Calculated properties

DFT-PBEsol predicts that a hexagonal Ag<sub>5</sub>Se(10-10) slab (P-62m) (8.7 Å film) has a theoretical energy gap of 0.00 eV. DFT-r2SCAN gives hexagonal Zr<sub>6</sub>Ga<sub>2</sub>Al (P-62m) a cell volume per atom of 20.9 Å³/atom. DFT-HSE06 predicts that IrSbP (P21/c) (remark: doubtful) has an electron effective mass of 1.20 m₀. PET-OMat-S (machine-learned potential) gives a neutral Pt vacancy in SrPtH4 (Immm) (36-atom cell, from the pure elements) a defect formation enthalpy ΔH<sub>f</sub> of 2.09 eV. MGGAC predicts that a tetragonal ZrIr<sub>2</sub>(001) slab (I4<sub>1</sub>/amd) (12.3 Å film) has a theoretical energy gap of 0.00 eV. In the lab, bulk ZrIr2 (Laves, Fd-3m) shows a band gap of 0 eV (a metal, no gap). DFT-r2SCAN gives trigonal LiBaAlF<sub>6</sub> (P312) a theoretical lowest direct band-gap energy E<sub>dir</sub> of 8.013 eV. r²SCAN+SOC gives a neutral germanium-on-rhodium antisite defect (GeRh) in tetragonal SrPdRhGe<sub>2</sub> (P4/nmm) (30-atom cell, from the pure elements) (remark: doubtful: it includes the strain energy of another functional's geometry) a defect formation enthalpy ΔH<sub>f</sub> of 1.83 eV. HSE12 gives a cubic SnPo(110) slab (F-43m) (5.1 Å film) (remark: doubtful: this k-mesh is coarse for a metal) an electron affinity of 3.48 eV. DFT-PBEsol predicts that a zinc-on-cobalt substitution (Zn<sub>Co</sub>) in tetragonal NbVCo<sub>2</sub> (P4/mmm) (1 in 16) has an energy of substitution of 0.69 eV. PET-OMat-S (machine-learned potential) gives a tetragonal Rh<sub>4</sub>Ni(101) slab (I4/m) (9.4 Å film) a surface energy σ of 2.47 J m⁻². DFT-r2SCAN predicts that an arsenic-on-oxygen substitution (AsO) (site 3 of 3) in tetragonal strontium orthostannate (P4<sub>2</sub>/ncm) (1 in 16) has a unit cell dimension a of 5.846 Å, a lattice parameter c of 12.91 Å, a mean separation between the doped site and its nearest neighbour (NN) of 2.543 Å and a change in cell volume per atom of 5.290 %. rev-vdW-DF2 predicts that an antimony-on-sulfur substitution (SbS) (site 3 of 3) in hexagonal MgLa<sub>3</sub>AlS<sub>7</sub> (P6<sub>3</sub>) (1 in 14) (remark: doubtful: the moment doesn't fit the electron count, so bands are partly filled on this k-mesh) has a M<sub>tot</sub> per cell of 0.504 Bohr magnetons and a maximum spin magnetic moment on a single atom of 0.121 Bohr magnetons. DFT-PBEsol gives orthorhombic Mg<sub>5</sub>Rh<sub>6</sub>Bi (Cmmm) a DOS within ~0.4 eV of E<sub>F</sub> of 0.398 states/eV per atom, a Hill-averaged shear modulus G<sub>H</sub> of 74.00 GPa, a modulus of elasticity (Hill average) of 188.0 GPa, a Poisson's ratio (Voigt–Reuss–Hill average) of 0.270, a v<sub>L</sub> (polycrystal) of 5.213 km/s and a transverse wave speed c<sub>T</sub> in a polycrystalline solid of 2.926 km/s. HSEsol gives a neutral vacant tellurium site (VTe) (next to 3 In and 3 Y) in rhombohedral YIn<sub>3</sub>Te<sub>4</sub> (R-3m) (32-atom cell) a DOS within ~0.4 eV of E<sub>F</sub> of 0.249 states/eV per atom. DFT-PBEsol gives a scandium-on-lanthanum substitution (ScLa) in orthorhombic LaY<sub>2</sub>AlO<sub>6</sub> (Pmn2<sub>1</sub>) (1 in 4) an energy of substitution of -0.58 eV. WC gives a hexagonal Ca<sub>2</sub>Cu<sub>3</sub>Zn(10-10) slab (P6<sub>3</sub>/mmc) (4.6 Å film) a WF of 1.63 eV. HISS predicts that a neutral vacant oxygen site (VO) (site 1 of 4) in monoclinic HfSn<sub>3</sub>O<sub>8</sub> (P2) (24-atom cell) has a theoretical max. energy gap near E<sub>F</sub> of 3.326 eV and a theoretical E<sub>gap</sub> (HOMO-LUMO) of 3.326 eV. r²SCAN+SOC predicts that P substituting for C (site 6 of 6) in GeSi3C3Sn (P1) (1 in 12) has a DOS within ~0.4 eV of E<sub>F</sub> of 0.158 states/eV per atom. DFT-HSE06 predicts that a hexagonal tungsten dinitride(11-20) slab (P6<sub>4</sub>22) (9.7 Å film) has a WF of 5.45 eV. DFT-r2SCAN gives an orthorhombic Zr<sub>2</sub>InN(001) slab (Cmcm) (9.2 Å film) a surface energy σ of 1.28 J m⁻². DFT-HSE06 gives Sr6Rh2Ag (P-31m) a DOS within ~0.4 eV of E<sub>F</sub> of 0.480 states/eV per atom. r²SCAN+SOC predicts that Ge substituting for Al (next to 4 Al, 2 Ir and 6 Pt) in IrPt2Al3 (Fmmm) (1 in 12) has a DOS within ~0.4 eV of E<sub>F</sub> of 0.231 states/eV per atom. DFT-PBEsol gives a neutral vacant nitrogen site (VN) (site 4 of 4) in monoclinic Ti<sub>4</sub>Nb<sub>3</sub>N<sub>7</sub> (C2/m) (42-atom cell) a DOS within ~0.4 eV of E<sub>F</sub> of 0.404 states/eV per atom. DFT-PBEsol predicts that orthorhombic CrIn<sub>2</sub>S<sub>4</sub> (Imma) has a net magnetic moment μ of 0.46 μB per atom.